Q: What does transition-state theory on rev-vdW-DF2//r²SCAN+rVV10 give for the reaction [C6H6N]* + Ir(MeCp)(chd) → MeCp* + [C6H6N]Ir(chd) (Ir(MeCp)(chd) = (1,3-cyclohexadiene)(methylcyclopentadienyl)iridium) at a full inhibitor layer of aniline (bound by aniline → C6H6N* + ½ H2; 5.4 per nm²) on bare Cu(111) slab (in-plane cell area 1.48 nm², pressure of the gas 10 Pa) (remark: not checked against measurements; a surface atom is drawn up, over an unknown barrier; an inhibitor lifts off the surface, over an unknown barrier; from a constrained structure, not a true saddle; with estimated vibrations)?
A: The log10 of the first-order rate constant for reaction of the adsorbed species, in s⁻¹, at 250 °C is -17.1.

Q: What does transition-state theory on rev-vdW-DF2//r²SCAN+rVV10 give for the reaction O-H* + Ta(NtBu)(NMe2)3 → O-Ta(NHtBu)(NMe2)3* (Ta(NtBu)(NMe2)3 = (tert-butylimido)tris(dimethylamido)tantalum) at a full inhibitor layer of (dimethylamino)trimethylsilane (bound by SiMe3(NMe2) + H* → SiC3H9* + C2H7N; 2.8 per nm²) on a-SiO2 (4.1 OH/nm²) (in-plane cell area 1.45 nm², pressure of the gas 10 Pa) (remark: not checked against measurements; one patch of a glass that a learned potential made; the slab has a lower form; with estimated vibrations)?
A: The log10 of the first-order rate constant for reaction of the adsorbed species, in s⁻¹, at 250 °C is -13.5.

Task: estimate the transition-state theory on ωB97M-V//r²SCAN+rVV10 result for the reaction O-H* + HfCpCl3 → O-Hf(C5H5)Cl2* + HCl (HfCpCl3 = trichloro(cyclopentadienyl)hafnium) at a full inhibitor layer of acetylacetone (enol) (bound by Hacac + OH* → C5H7O2* + H2O; 3.3 per nm²) on a-HfO2 (6.7 OH/nm²) (in-plane cell area 1.19 nm², pressure of the gas 10 Pa) (remark: not checked against measurements; a surface atom is drawn up, over an unknown barrier; an unconfirmed saddle; one patch of a glass that a learned potential made; with estimated vibrations).
Answer: log10 of the first-order rate constant for reaction of the adsorbed species, in s⁻¹, at 250 °C -11.2

Q: What does transition-state theory on optB88-vdW//r²SCAN+rVV10 give for the reaction [C2H5S]* + Hf(NMe2)4 → NMe2* + [C2H5S]Hf(NMe2)3 (Hf(NMe2)4 = tetrakis(dimethylamido)hafnium) at a full inhibitor layer of diethyl disulfide (bound by Et2S2 → 2 C2H5S*; 2.7 per nm²), less one molecule per cell, on bare W(110) slab (in-plane cell area 1.48 nm², pressure of the gas 10 Pa) (remark: not checked against measurements; an unconfirmed saddle; with estimated vibrations)?
A: The log10 of the first-order rate constant for reaction of the adsorbed species, in s⁻¹, at 250 °C is 0.6.

Task: estimate the transition-state theory on optB88-vdW//r²SCAN+rVV10 result for the reaction [C3H7O]* + MoCl5 → Cl* + [C3H7O]MoCl4 at a full inhibitor layer of isopropanol (bound by iPrOH → C3H7O* + ½ H2; 5.0 per nm²) on bare TiN(100) (1.78 nm² cell, gas at 10 Pa) (remark: not checked against measurements; each molecule is taken to wait as the bound ion; from a constrained structure, not a true saddle; the adsorbed precursor is ionized, so this holds only at about one per cell; with estimated vibrations).
Answer: log10 of the first-order rate constant for reaction of the adsorbed species, in s⁻¹, at 400 °C -11.6

Task: estimate the transition-state theory on HSE06-D3(BJ)//r²SCAN+rVV10 result for the reaction MoCl5 → MoCl4* + Cl* at a full inhibitor layer of octylphosphonic acid (bound by OctPO3H2 → OctPO3H2*; 4.5 per nm²), less one molecule per cell, on a-Al2O3 (7.2 OH/nm²) (in-plane cell area 1.11 nm², pressure of the gas 10 Pa) (remark: not checked against measurements; an unconfirmed saddle; one patch of a glass that a learned potential made; the reference layer relaxed to a lower form; the slab has a lower form; with estimated vibrations).
Answer: log10 of the first-order rate constant for reaction of the adsorbed species, in s⁻¹, at 400 °C -3.6

Task: estimate the transition-state theory on rev-vdW-DF2//r²SCAN+rVV10 result for the reaction Si(OH)(OtBu)3 → Si(OH)(OtBu)2* + OtBu* (Si(OH)(OtBu)3 = tris(tert-butoxy)(hydroxy)silane) at a full inhibitor layer of butanethiol (bound by BuSH → C4H9S* + ½ H2; 5.7 per nm²), less one molecule per cell, on bare Ru(0001) slab (in-plane cell area 1.57 nm², pressure of the gas 10 Pa) (remark: not checked against measurements; from a constrained structure, not a true saddle; with estimated vibrations).
Answer: log10 of the first-order rate constant for reaction of the adsorbed species, in s⁻¹, at 250 °C -59.2